[r2SCAN+rVV10 with independent particles and HSE06's gap] orthorhombic cesium lead bromide, at the r2SCAN+rVV10 geometry: ε_∞ = 4.18
[PET-OMat (a learned potential that was trained on PBE), at its own relaxed structure and not DFT's] B2 AgLa: E_f = -0.26 eV/atom